Calculated properties

HfZrO4 [Pc], Si on Hf's site next to Sr on Hf's site, polar orthorhombic phase, Hf and Zr in alternate (001) planes, charge -2, atom: Sr with 8 O at 2.35 to 3.02 Å, part of the defect by r2SCAN ΔSCF (remark: such values missed their lab check, which had only other elements) → Sr 3d core-level shift with respect to Sr_Hf in the -2 charge state 0.58 eV, initial-state contribution to the Sr 3d core-level shift relative to substitutional Sr on the Hf site in charge state -2 0.57 eV, final-state contribution to the Sr 3d core-level shift relative to Sr on the Hf site in charge state -2 0.01 eV